First-principles data

ZrPtGe [F-43m] by DFT (r2SCAN) -> rms displacement along one axis at 298 K (Zr) 0.062 Å, rms displacement along one axis at 298 K (Pt) 0.065 Å, rms displacement along one axis at 298 K (Ge) 0.070 Å